- CrO [P4₂/mmc, #131]: r2SCAN+U cell volume per atom 11.8 Å³ per atom
- Cr₅B₂ [Cmmm, #65]: r²SCAN calculated density 6.57 g/cm³, decomposition energy (negative if stable) 19 meV/atom, crystal binding energy relative to isolated atoms 4.48 eV/atom, DOS at E_F 0.39 per eV per atom
- Co₈Mg₃LiCsSi₁₆O₄₀F₈ [C2/m, #12]: r2SCAN+U+rVV10 calculated density 3.26 g/cm³, decomposition energy (negative if stable) 9 meV/atom
- Ta₂Mn₂Ba₄O₁₁F [P4₂/mmc, #131]: r²SCAN modulus of rigidity (G) 82 GPa, E 207 GPa
- Ta₂Mg₃N₄ [Cm, #8]: r²SCAN cell volume per atom 11.5 Å³ per atom
- RhSiSb [C2/m, #12]: r2SCAN+rVV10 cell volume per atom 19.0 Å³ per atom
- IrY₂O₅ [P2₁/c, #14]: r²SCAN enthalpy of formation -2.72 eV/atom
- WTi₂Al₃La₄Ba₂O₁₈ [P1, #1]: HSE06 cell volume per atom 11.9 Å³ per atom
- ZrSi₃ [Pmma, #51], spin-restricted: r²SCAN cell volume per atom 18.8 Å³ per atom
- Zn₂CuO₃ [P6₃/mmc, #194]: r²SCAN enthalpy of formation -1.22 eV/atom
- BiCdNa₂KO [Cmcm, #63]: r2SCAN+rVV10 modulus of rigidity (G) 11 GPa, E 29 GPa
- V₂Sc₅BeLiN₈ [P3m1, #156]: r²SCAN calculated bandgap 0.00 eV
- K6PbMgSc4S12 [P2/m]: HSE06 enthalpy of formation -1.61 eV/atom
- RuScAs [P-62m, #189]: r²SCAN cell volume per atom 16.1 Å³ per atom
- 4Ha-NbSe₂: r2SCAN+rVV10 calculated density 6.20 g/cm³, decomposition energy (negative if stable) -47 meV/atom, crystal binding energy relative to isolated atoms 5.07 eV/atom, DOS at E_F 0.34 per eV per atom; vs measured: density 6.28 g/cm³ (layered hexagonal)
- Ti₄Si [R-3m, #166], spin-restricted: r²SCAN calculated density 4.58 g/cm³, crystal binding energy relative to isolated atoms 4.87 eV/atom, DOS at E_F 1.941 per eV per atom